First-principles data

compound, symmetry, case, functional, median v_g of heat-carrying phonons along the κ_max direction [km s⁻¹], median lifetime of phonons carrying heat along the best-conducting direction [ps]
AlPSe₄, I222, evaluated at temperature T = 300 K, r2SCAN+rVV10, 3.5, 5.0